{"formula": "bare Si(001)-(2×1) surface, biaxial strain +1.5%", "case": "reaction Te (adatom) + Si (top layer) → Te (top layer) + Si (adatom) (an adatom's exchange into the top layer), 2.44 nm² slab cell", "xc": "r²SCAN+rVV10", "remark": "not checked against measurements; a bare dimer is flat rather than buckled in some state; a lower path may exist; a structure isn't fully relaxed; on this stretched face a flat dimer may be lower", "activation barrier [eV]": 2.40, "reverse barrier [eV]": 1.48}
{"formula": "fluorinated rutile TiO2(110), with 5.2 terminal F and 5.2 bridging F per nm²", "case": "etch step *TiF2 + HF(g) → *TiF2-F + H (on 1 O) (HF splitting its H-F bond), at a site where one Ti atom starts bonded to O at 1.86, O at 1.90, O at 1.90, O at 2.02, F at 1.97, F at 1.97 Å, 1.15 nm² cell", "xc": "r²SCAN+rVV10", "remark": "not checked against measurements; sensitive to the slab's thickness; the surface is metastable, as it has a lower form", "activation barrier (from the adsorbed state) [eV]": 1.09, "transition-state energy (relative to the separated reactants) [eV]": 0.80, "reverse barrier [eV]": 0.37, "overall barrier (largest rise from any state to a later one) [eV]": 1.09}
{"formula": "Si(111) surface with each topmost Si atom bonded to one F atom", "case": "etch step (*Si)2SiF2 + H2O(g) → (*Si)SiF2(OH) + *SiH (H2O breaking the Si-Si back bond; once the site has reacted with 1 F2), periodic slab with a lateral area of 1.15 nm²", "xc": "HSE06-D3(BJ)//r²SCAN+rVV10 with a ωB97M-V cluster correction", "remark": "r2SCAN+rVV10 missed its lab check on barriers; a higher saddle may lie on the way; an adsorbed atom starts beneath the surface; the saddle covers only a later part of the step", "activation barrier (from the adsorbed state) [eV]": 0.94, "transition-state energy (relative to the separated reactants) [eV]": 0.62, "overall barrier (largest rise from any state to a later one) [eV]": 0.94}
{"formula": "model SiOCH: methylated a-SiO2, 2.8 Si-CH3 nm⁻², 1.4 OH nm⁻²", "case": "reaction Mo(MeCp)(CO)2(NO) → Mo(MeCp)(CO)(NO)* + CO (Mo(MeCp)(CO)2(NO) = dicarbonyl(methylcyclopentadienyl)(nitrosyl)molybdenum), lateral cell area: 1.45 nm²", "xc": "HSE06-D3(BJ)//r²SCAN+rVV10", "remark": "r2SCAN+rVV10 missed its lab check on barriers; from a constrained structure, not a true saddle; one patch of a glass that a learned potential made; the slab may have a lower form", "activation barrier (from the adsorbed state) [eV]": 1.83, "transition-state energy (relative to the separated reactants) [eV]": 0.91}
{"formula": "clean molybdenum (110) surface", "case": "reaction pyrrole → NC4H4* + H* (by N-H scission), lateral cell area: 1.12 nm²", "xc": "RPBE//r²SCAN+rVV10", "remark": "r2SCAN+rVV10 missed its lab check on barriers", "activation barrier (from the adsorbed state) [eV]": 0.91, "transition-state energy (relative to the separated reactants) [eV]": 0.04}
{"formula": "OH-terminated amorphous InGaZnO4 (6.9 OH/nm²)", "case": "reaction O-H* + O-SiH2(NHtBu)* → (O)2SiH2* + tBuNH2 (later ligand exchange; following O-H* + SiH2(NHtBu)2 → O-SiH2(NHtBu)* + tBuNH2; the grafted Si is bonded to one O of the surface), 1.16 nm² slab cell", "xc": "HSE06-D3(BJ)//r²SCAN+rVV10", "remark": "r2SCAN+rVV10 missed its lab check on barriers; may be largely strain; one patch of a glass that a learned potential made; the saddle covers only part of the step", "activation barrier [eV]": 0.66, "reverse barrier (from the adsorbed products) [eV]": 0.06}
{"formula": "a-Ta2O5 with a surface OH coverage of 4.7 per nm²", "case": "reaction HfI4 → HfI3* + I*, lateral cell area: 1.27 nm²", "xc": "r²SCAN+rVV10", "remark": "this method missed its lab check on barriers; a lower path may exist; includes a surface proton's move; one patch of a glass that a learned potential made; the saddle covers only part of the step; the slab has a lower form", "activation barrier (from the adsorbed state) [eV]": 0.84}
{"formula": "OH- and NH-terminated β-Si3N4(0001) (6.0 OH/nm², 6.0 NH/nm²)", "case": "reaction OH* + EtOH → OEt* + H2O (EtOH = ethanol), lateral cell area: 1.50 nm²", "xc": "optB88-vdW//r²SCAN+rVV10", "remark": "r2SCAN+rVV10 missed its lab check on barriers; the slab has a lower form", "activation barrier (from the adsorbed state) [eV]": 2.17, "transition-state energy (relative to the separated reactants) [eV]": 1.34}